{"compound": "V2SrO6", "space_group": "C2/m, No. 12", "system": "window: 120 400", "method": "DFT-PBEsol", "frequency of the most intense Raman mode in the 120–400 cm⁻¹ range [cm⁻¹]": 144, "Raman efficiency of the most intense line between 120 and 400 cm⁻¹ [10⁻⁹ per cm and steradian]": 957.6, "combined scattering efficiency of all Raman peaks from 120 to 400 cm⁻¹ (longitudinal optical phonons omitted) [10⁻⁹ per cm and steradian]": 1868.7, "integrated intensity of the strongest Raman peak between 120 and 400 cm⁻¹ relative to the total above 50 cm⁻¹ (LO modes excluded) [%]": 32, "highest zone-centre vibrational wavenumber excluding the longitudinal-optical (LO) shift [cm⁻¹]": 993}